Calculated properties

Gd₆Al₂SiS₁₄ (P3); DFT-r2SCAN; formation energy from the elements: -1.93 eV/atom
YSc₂IrO₈ (Cmmm); DFT-r2SCAN; number of 4d electrons per yttrium atom in filled states: 1.1; Y 4d-band center vs. EF (occupied states): -3.05 eV; number of 3d electrons per scandium atom in filled states: 1.2; Sc 3d-band center vs. EF (occupied states): -2.77 eV; number of 5d electrons per iridium atom in filled states: 5.9; Ir 5d-band center vs. EF (occupied states): -5.76 eV
TiBr2Cl (Amm2); r²SCAN+U+rVV10; average QTAIM atomic volume of Ti: 9.7 Å^3; average QTAIM atomic volume of Br: 35.0 Å^3; average QTAIM atomic volume of Cl: 30.7 Å^3
Nb₂MoSn (P4₂/mmc); DFT-r2SCAN; DOS(EF) (with SOC): 0.46 per eV per atom
Zr₃Ru₂Zn (P4/mmm); DFT-r2SCAN; mean atomic volume: 17.6 Å3/atom
Cu3Au-type ScPt₃; DFT-r2SCAN; DOS at EF: 0.73 per eV per atom
Fr₂UO₂S₂ (C2/m); DFT-HSE06; theoretical smallest direct gap: 2.73 eV; theoretical Eg (with SOC): 2.30 eV; theoretical Eg^dir (with SOC): 2.38 eV
TlCoCl₄ (P1̄); r²SCAN+U+rVV10; number of 6s electrons per thallium atom in filled states: 1.9; barycentre of the filled part of the Tl 6s band referenced to the valence band edge Ev: -2.72 eV; number of 6p electrons per thallium atom in filled states: 0.8; number of 3d electrons per cobalt atom in filled states: 7.0; barycentre of the filled part of the Co 3d band referenced to the valence band edge Ev: -4.54 eV; number of 3p electrons per chlorine atom in filled states: 5.4
Y₂Co₄Ge₃P (P4mm); DFT-r2SCAN; spontaneous magnetization: 0.12 T; spin polarization at the Fermi level: 23 %
Sc₂PSe (R3̄m); DFT-r2SCAN; unscreened plasma energy of the conduction electrons: 4.41 eV; minimum principal-axis bare plasma energy ħω_p,min: 3.47 eV; energy of the lowest plasmon mode: 1.51 eV; width of the transparency window above the plasmon: 0.00 eV; solar absorptance at zero transmittance: 59 %; daylight transmittance of a 10 nm film: 54 %
LaSc3Al8 (P3m1); DFT-r2SCAN; mean atoms-in-molecules (AIM) charge on La: 0.98 e; mean atoms-in-molecules (AIM) charge on Sc: 1.37 e; mean atoms-in-molecules (AIM) charge on Al: -0.64 e
C₁₈H₁₄AuCl₂PS (P1̄); r²SCAN+rVV10; E_hull: 168 meV atom⁻¹; cohesive energy Ec: 5.02 eV/atom; crystal density: 2.16 g/cm^3; formation energy per atom including spin-orbit coupling: -0.035 eV/atom
Ac₄Mg₃Cd (P4/mmm); DFT-r2SCAN; number of 6d electrons per actinium atom in filled states: 2.8; Ac 6d-band center vs. EF (occupied states): -1.38 eV; number of 5f electrons per actinium atom in filled states: 0.3; Ac 5f-band center vs. EF (occupied states): -1.16 eV; number of 4d electrons per cadmium atom in filled states: 9.9; Cd 4d-band center vs. EF (occupied states): -9.01 eV
Ag2Zn8Al3 (P2/m); DFT-r2SCAN; DOS at EF: 0.23 per eV per atom
Rb₂IrTe₃O₁₂ (C2/m); DFT-r2SCAN; electron effective mass for density of states calculations: 1.6 mₑ; electron effective density of states (Nc) at 300 K: 4.8e+19 cm^-3; ΔE to next CB (same spin): 1.21 eV; spin splitting between the conduction band edges: 0.85 eV; hole mass: 2.2 mₑ; density of states effective mass of holes: 1.8 mₑ
VRu₂Pt (P4/mmm); DFT-r2SCAN; DOS(EF) (with SOC): 0.79 per eV per atom; atomisation energy per atom including spin-orbit effects: 5.82 eV/atom
KNaLaTaO₅ (P4/nmm); DFT-r2SCAN; effective hole mass parallel to the ab plane: 1.7 mₑ
UOBr (R3̄m); r²SCAN+rVV10; plasma frequency ωp: 0.36 eV; root-mean-square Fermi velocity: 2.14 ×10⁵ m/s; minimum unscreened plasma frequency: 0.01 eV; maximum plasma frequency: 0.43 eV; best-axis ρλ: 671 ×10⁻¹⁶ Ω m²
La₁₂ScMg₃ (P4/mmm); DFT-r2SCAN (remark: metallic, and in good metals electrons carry most of the heat); B/G ratio: 1.39; longitudinal speed of sound: 3.17 km/s; vt: 1.92 km/s; Debye sound velocity vD: 2.12 km/s; Debye temp.: 194 K; lower limit of lattice thermal conductivity: 0.37 W m-1 K-1
MgCu₃Ga₃ (R3̄); DFT-r2SCAN; number of 3d electrons per copper atom in filled states: 9.7; Cu 3d-band center vs. EF (occupied states): -3.57 eV; number of 4s electrons per gallium atom in filled states: 1.2; Ga 4s-band center vs. EF (occupied states): -6.83 eV; number of 4p electrons per gallium atom in filled states: 2.6; Ga 4p-band center vs. EF (occupied states): -3.49 eV
Co₂Ga₂Sn (P3̄m1), 119Sn nuclear gamma resonance (NGR) spectrum; DFT-r2SCAN; Sn isomer shift relative to CaSnO₃ or SnO₂: 1.56 mm/s; ΔEQ(Sn): -2.21 mm/s; EFG Vzz (Sn): 26.6 ×10²¹ V/m²; Sn quadrupolar asymmetry parameter ηQ: 0.03
SrNi10P6 (Pnma); DFT-r2SCAN; mean atoms-in-molecules (AIM) charge on Sr: 1.49 e; mean atoms-in-molecules (AIM) charge on Ni: 0.13 e; mean atoms-in-molecules (AIM) charge on P: -0.46 e
CaFe₃Si₄O₁₂ (C2); r²SCAN+U; mean atomic volume: 11.2 Å3/atom
Cs₂Li₂NpSe₄ (C2/m); r²SCAN+rVV10; formation energy from the elements: -1.59 eV/atom